| compound | space group | case | functional | ΔEf [eV] |
|---|---|---|---|---|
| AgTi2 | I4/mmm | neutral Ti antisite on the Ag site (TiAg), (001) biaxial strain ε = +2%, 27-atom cell, Ti-rich limit | DFT-PBEsol | 0.61 |